crystal  symmetry  method  bulk modulus [GPa]  lab value
LaTi2PdIr intermetallic  I4mm  PBEsol  126  -
bcc vanadium  -  PBEsol  198  bulk modulus 158 GPa
Li2LaInO4  I-42m  HSEsol  102  -
La3InS (lanthanum indium sulfide)  Pm-3m  PET-OMat-S (machine-learned potential)  50  -